Simulation summary

- Li<sub>4</sub>Mn<sub>2</sub>P<sub>3</sub> (C222, #21): r2SCAN largest atomic moment 3.77 μB, magnetisation 0.32 T, size of the spin polarisation at Fermi level 100 %, lead of parallel spins over the best other order -169 meV per magnetic atom